First-principles data

* FeHf6Se2 in P31m, No. 157: HSE density of states N(E) averaged over approximately E_F ± 0.4 eV 0.429 states/eV per atom